First-principles data

1. amorphous Al2O3 with 7.2 OH/nm², reaction C6H6O3P* + H* → C6H6 + HO3P* at a full inhibitor layer of phenylphosphonic acid (bound by PhPO3H2 + OH* → PC6H6O3* + H2O; 3.6 per nm²), surface cell area 1.11 nm²: transition-state theory on optB88-vdW//r²SCAN+rVV10 (remark: r2SCAN+rVV10 missed its lab check on layers' densities and losses; a higher saddle may lie on the way; one patch of a glass that a learned potential made; the slab has a lower form) Ea(forward, 250 °C) in the Arrhenius rate law 2.64 eV, log10 of the forward rate coefficient in s⁻¹ at 250 °C -12.3, common logarithm of the rate coefficient for the reverse process (per second) at 250 °C -16.0
2. amorphous SiO2 with 4.1 OH per nm², reaction C5H9O2* + H* → tBuCOOH at a full inhibitor layer of pivalic acid (bound by tBuCOOH + OH* → C5H9O2* + H2O; 2.8 per nm²), 1.45 nm² cell: transition-state theory on rev-vdW-DF2//r²SCAN+rVV10 (remark: r2SCAN+rVV10 missed its lab check on layers' densities and losses; an approximate top, which may be no true saddle; an unconfirmed saddle; one patch of a glass that a learned potential made; the saddle covers only part of the step; the slab has a lower form; with estimated vibrations) Ea(forward, 250 °C) in the Arrhenius rate law 1.02 eV, log10 of the forward rate coefficient in s⁻¹ at 250 °C 3.4, common logarithm of the rate coefficient for the reverse process (per second) at 250 °C 11.5
3. amorphous HfO2 with 6.7 OH/nm², reaction C3H7Cl2OSi* + H* → C3H8Cl2OSi at a full inhibitor layer of trichloro(propyl)silane (bound by Si(nPr)Cl3 + H* → SiC3H7Cl2* + HCl; 2.5 per nm²), surface cell area 1.19 nm²: transition-state theory on ωB97M-V//r²SCAN+rVV10 (remark: r2SCAN+rVV10 missed its lab check on layers' densities and losses; one patch of a glass that a learned potential made) Ea(forward, 250 °C) in the Arrhenius rate law 1.13 eV, log10 of the forward rate coefficient in s⁻¹ at 250 °C 1.7, common logarithm of the rate coefficient for the reverse process (per second) at 250 °C 12.5, Arrhenius desorption energy E_des of the gaseous product, T = 250 °C 1.57 eV, 250 °C desorption rate constant of the gaseous product, as log10(k/s⁻¹) 3.8